First-principles data

Al2CoCu6Ru3 (Cm)
functional: DFT (PBEsol)
minimum first-shell distance around Cu: 2.436 angstrom
maximum distance from Cu to its first-shell neighbors: 3.144 angstrom

Cu4Fr3Rb (Pmmm), biaxially strained by -1% in the (001) plane
functional: DFT (r2SCAN)
remark: doubtful
minimum first-shell distance around Cu: 3.613 angstrom

AgCu (P21/m)
functional: DFT (r2SCAN)
minimum first-shell distance around Cu: 2.494 angstrom
maximum distance from Cu to its first-shell neighbors: 3.034 angstrom

Cu2HfScSi2 (P2_1/m)
functional: DFT (r2SCAN)
minimum first-shell distance around Cu: 2.362 angstrom
maximum distance from Cu to its first-shell neighbors: 3.046 angstrom